Calculated properties

Formula; Functional; Remark; Result
hexagonal TaSi2(10-10)/cubic RuTe2(110); r²SCAN+rVV10; -; "shortest distance across 2.40 Å; interface dipole -0.93 eV"
Ga(010)–SrO-terminated SrTiO3(001) (cubic perovskite structure) interface; r²SCAN+rVV10; this method failed a lab check: a work of adhesion's change between two substrates; "work of separation 0.82 J/m²; work of adhesion (at most twice the metal's surface energy) 0.82 J/m²; contact angle 112 degrees"
RuZr on top of HfO2; r²SCAN with HSE06 band edges; "a learned potential made the glass; doubtful"; hole barrier 4.21 eV
largely disordered AlZn on top of HfO2, interfacial oxygen 4.5 nm⁻²; r2SCAN meta-GGA; "a learned potential made the glass; this method failed its lab check"; effective work function 3.703 eV